r2SCAN meta-GGA run on Ba2Mn3As2O2 in I4/mmm finished: root-mean-square displacement of Ba along one axis at 298 K = 0.087 Å, root-mean-square displacement of Mn along one axis at 298 K = 0.094 Å, root-mean-square displacement of As along one axis at 298 K = 0.088 Å, root-mean-square displacement of O along one axis at 298 K = 0.099 Å
r2SCAN meta-GGA run on NiZr6Cl15 in Im-3m finished: root-mean-square displacement of Ni along one axis at 298 K = 0.084 Å, root-mean-square displacement of Zr along one axis at 298 K = 0.098 Å, root-mean-square displacement of Cl along one axis at 298 K = 0.130 Å
r2SCAN meta-GGA run on Pu(BH4)2 in R-3m finished: root-mean-square displacement of Pu along one axis at 298 K = 0.109 Å, root-mean-square displacement of B along one axis at 298 K = 0.112 Å, root-mean-square displacement of H along one axis at 298 K = 0.178 Å
r²SCAN+rVV10 run on LaScTe3 in Pnma finished: root-mean-square displacement of La along one axis at 298 K = 0.116 Å, root-mean-square displacement of Sc along one axis at 298 K = 0.102 Å, root-mean-square displacement of Te along one axis at 298 K = 0.109 Å